At the r2SCAN ΔSCF on r2SCAN+rVV10 geometries level, a C atom (in C2H5O; bonded to 3 H and C) of reacted EtOH (split into C2H5O (on Al) and H (on O)) on bare, unpassivated amorphous Al$_{2}$O$_{3}$ (adsorbate coverage of 0.90 per nm²) (remark: not checked against measurements; one small patch, and a learned potential made the glass; other products may be lower) shows a core-level C 1s binding-energy shift relative to C bonded to 3 H and C in gaseous EtOH of -0.79 eV, an initial-state part of the C 1s shift (relative to C bonded to 3 H and C in gaseous EtOH) of 0.13 eV and a final-state (screening) part of the C 1s shift (relative to C bonded to 3 H and C in gaseous EtOH) of -0.92 eV.